1. antiperovskite Co$_3$CuN: vdW-DF-C09 elastic modulus C$_{44}$ 83.83 GPa, largest single-site spin moment (m$_{max}$) 1.125 μ_B, ν$_{VRH}$ 0.301, polycrystalline P-wave velocity 6.593 km s⁻¹, polycrystalline shear wave velocity 3.519 km s⁻¹, Debye temperature (elastic) 542.0 K
2. Ge$_2$SiSn$_3$ in P3m1, biaxial ε$_∥$ = -1.5%, (0001) plane: MACE-MPA-0 (machine-learned potential) volume per atom 28.2 Å^3/atom
3. AlMg$_2$NaS$_3$Se in Cm, biaxial ε$_∥$ = -2%, (010) plane: r2SCAN meta-GGA electron band mass 0.27 mₑ
4. Ag$_2$Ni$_2$W in C2/m: AM05 calculated bandgap 0.00 eV